Computed values

We ran Hartree-Fock on HgCdZn₂Te₂Se₂ in C2 (remark: doubtful: it includes the strain energy of another functional's geometry) and found that its energy of mixing from Zn2CdHgSe4 and Zn2CdHgTe4 in the I-42m structure is 13.89 meV/atom.